Formula  Space group  System  Theory  Result  measured
tetragonal FeIr<sub>2</sub>Ga<sub>3</sub>  P4/mmm  -  HSE06  density of states within about 0.2 eV of the Fermi level 0.166 states/eV per atom; shear modulus (Hill average) 109.8 GPa; Young's modulus (Hill average) 285.3 GPa; elastic constant C11 394.5 GPa; elastic constant C12 152.2 GPa; elastic constant C13 160.2 GPa  -
orthorhombic UNi<sub>2</sub>  Cmcm  -  PBEsol+SOC  density of states within about 0.2 eV of the Fermi level 2.182 states/eV per atom  -
cubic BaCuTiH<sub>6</sub>  F-43m  -  AM05  density of states within about 0.2 eV of the Fermi level 0.858 states/eV per atom; spin polarisation near the Fermi level 86.84 %; largest spin moment on one atom 0.845 μB  -
orthorhombic Ag<sub>4</sub>InSn<sub>2</sub>Sb  Pmm2  -  SCAN+rVV10  density of states within about 0.2 eV of the Fermi level 0.356 states/eV per atom  -
rhombohedral Pt<sub>3</sub>Te<sub>2</sub>  R32  +1.5% (11-20) biaxial strain  HSE06  density of states within about 0.2 eV of the Fermi level 0.254 states/eV per atom  -
monoclinic Au<sub>4</sub>Ag<sub>2</sub>In<sub>3</sub>  C2/m  -  HSEsol+SOC  density of states within about 0.2 eV of the Fermi level 0.252 states/eV per atom  -
tetragonal PbPtN  P4<sub>2</sub>/mmc  -  PBEsol  density of states within about 0.2 eV of the Fermi level 0.342 states/eV per atom  -
orthorhombic MgLa<sub>3</sub>N  Pmmm  -3% (010) biaxial strain, out-of-plane dimension fixed  PBEsol  density of states within about 0.2 eV of the Fermi level 1.048 states/eV per atom; energy relative to the unstrained cell 14.23 meV/atom; mean in-plane stress, positive in tension -2.951 GPa  -
orthorhombic ScZr<sub>2</sub>Au<sub>3</sub>Al<sub>3</sub>  Amm2  +1% (001) biaxial strain  r2SCAN-L  density of states within about 0.2 eV of the Fermi level 0.436 states/eV per atom; energy relative to the unstrained cell 2.032 meV/atom; mean in-plane stress, positive in tension 1.842 GPa  -
tetragonal Ta<sub>4</sub>N<sub>5</sub>  I4/m  -2% (100) biaxial strain  r2SCAN  density of states within about 0.2 eV of the Fermi level 0.167 states/eV per atom; energy relative to the unstrained cell 21.93 meV/atom; mean in-plane stress, positive in tension -15.86 GPa  -
hexagonal chromium monosulfide (CrS)  P6<sub>3</sub>/mmc  -  WC  density of states within about 0.2 eV of the Fermi level 0.645 states/eV per atom; mean Fermi velocity 3.174 10⁵ m/s; largest spin moment on one atom 2.356 μB  CrS (C2/c): ordered moment = 3.4 μB (for Cr, 77 K)
hexagonal barium digermanide (BaGe<sub>2</sub>)  P6/mmm  -  HSE06  density of states within about 0.2 eV of the Fermi level 0.472 states/eV per atom; elastic constant C11 41.30 GPa; elastic constant C12 65.85 GPa; elastic constant C13 20.24 GPa; elastic constant C33 70.65 GPa; elastic constant C44 32.07 GPa  -